compound, system, functional, remark, result
Si(110) with each topmost Si atom capped by a single H, "band of the antisymmetric C-H stretch of CH3 bonded to Si (6 modes per cell) at the reacting site after the step Si-H* + SiMe3(NMe2) → Si-SiMe3* + HNMe2, in-plane cell area of 1.3 nm²", r²SCAN+rVV10, the product may have lower forms, mean bond length ⟨r⟩ of the stretching bonds 1.093 Å; longitudinal Cartesian force constant between the bonded atoms 30.3 eV/Å²
OH-terminated amorphous SiO₂ (4.1 OH nm⁻²), "band of the O-H stretch of hydrogen-bonded OH bonded to Si (the 2nd highest in wavenumber of 3 such; one mode per cell) at the reacting site before the step O-H* + O-Hf(C5H5)(NMe2)2* → (O)2Hf(C5H5)(NMe2)* + HNMe2 (earlier: HfCp(NMe2)3 binds at O-H and loses NMe2 as HNMe2), in-plane cell area of 1.5 nm²", DFT-PBEsol, "one small patch, and a learned potential made the glass", mean bond length ⟨r⟩ of the stretching bonds 1.001 Å
β-Si₃N₄(0001) surface terminated with 6.0 NH₂ and 6.0 NH per nm², "band of the symmetric N-H stretch of hydrogen-bonded NH2 bonded to Si (the higher in wavenumber of 2 such; 2 modes per cell) at the reacting site after the step N-MoF5* + NH3 → N-MoF4(NH2)* + HF (earlier: MoF6 binds at N-H and loses F as HF; one surface proton had also moved), in-plane cell area of 1.5 nm²", DFT-PBEsol, the product may have lower forms, mean bond length ⟨r⟩ of the stretching bonds 1.022 Å